DFT results

a-Si₃N₄ with 4.3 NH₂/nm² and 4.3 NH/nm², surface N atom (bonded to H and 2 Si; donating an H bond to N; 2.2 Å below the surface's top heavy atom; one of 5 alike) by r²SCAN on r²SCAN+rVV10 geometries (remark: one small patch, and a learned potential made the glass; the surface is metastable, as it has a lower form) -> Bader charge of N (ground state) -2.01 e, Bader charge of N (with the core hole, counting its charge) -1.60 e, range of the initial-state N 1s shifts over the like atoms (highest less lowest) 0.55 eV